Calculations on CdMgZnS<sub>3</sub> in #9 with r2SCAN meta-GGA yield an average volume per atom of 22 Å3/atom.